Computed values

Crystal, Symmetry, Method, Calculated E_g^dir [eV]
Hf3Si3N8, R3, LDA, 2.641